Computed values

| compound | space group | system | method | Seebeck coefficient with 10¹⁸ electrons per cm³ at 300 K by AMSET [μV/K] | peak power factor with electrons at 300 K by AMSET [μW/(cm K²)] | peak power factor with electrons at 300 K by AMSET along the best axis [μW/(cm K²)] | ratio of the best axis's peak power factor with electrons at 300 K by AMSET to the worst axis's at that doping | peak figure of merit with electrons at 300 K for an assumed lattice |
|---|---|---|---|---|---|---|---|---|
| MgZn3Te4 | I-42m | temperature: 300, bands: hse06, carriers: electrons, doping: 18 | AMSET without the carriers' screening of phonons (r2SCAN's bands fitted to HSE06's, with spin-orbit coupling) | -237 | 3.3 | 3.4 | 1.1 | 0.09 |
| CdGaSbS | R3m, rhombohedral | temperature: 300, bands: hse06, carriers: electrons, doping: 18 | AMSET without the carriers' screening of phonons (r2SCAN's bands fitted to HSE06's, without spin-orbit coupling) | -223 | 4.6 | 6.0 | 1.5 | 0.12 |